Calculated properties

C11H13ClN2O (P-1), +0.5% uniaxial strain along [100] / r2SCAN+D3(BJ) (remark: doubtful) / hole mass (harmonic mean over directions) 5.400 m_e
Be2CuScTe4 (No. 121), fixed Be2CuGaTe4 cell / MS2 / hole mass (harmonic mean over directions) 0.740 m_e
Si2Se3 (No. 162) / rev-vdW-DF2 / bulk modulus 37 GPa
PbSn2Se3 (No. 71), under biaxial strain of +2.25% in the (001) plane, other dimensions fixed / DFT (PBEsol) / energy relative to the unstrained cell 10.43 meV/atom / mean in-plane stress, positive in tension 2.613 GPa
BeCd3S2Se2 (No. 160) / HSE06 hybrid DFT / calculated band gap 1.9 eV
Rb2CaMgSb2 (No. 115) / HSE06 hybrid DFT / calculated smallest direct gap 1.814 eV
TaWS2Se2 (No. 164) / HSE06+D3(BJ) / density of states within about 0.4 eV of the Fermi level 0.275 states/eV per atom
HgCoC4N4Se4 (No. 82), (001) biaxial strain, ε = +1.6% / HISS / hole mass (harmonic mean over directions) 2.498 m_e / largest spin moment on one atom 2.625 μB
MnPt4Co5 (No. 83) / PBEsol+SOC / density of states within about 0.2 eV of the Fermi level 1.398 states/eV per atom / largest spin moment on one atom 2.999 μB / largest orbital moment on one atom, in size 0.096 μB
MnFe3N4 (P-43m) / r2SCAN meta-GGA / density 5.994 g/cm³ / mean distance to the nearest neighbour 1.834 Å / lattice constant a 4.257 Å / mean distance from the Mn site to its 4 nearest neighbours 1.904 Å
Zr4S2Se5Te (No. 156), (0001) biaxial strain, ε = -0.75% / DFT-LDA / density of states within about 0.4 eV of the Fermi level 0.220 states/eV per atom
KHCl2 (No. 11) / HSE06+BSE / binding energy of the lowest direct exciton 1.645 eV / energy of the lowest bright exciton 5.115 eV / refractive index at 589 nm with excitons 1.710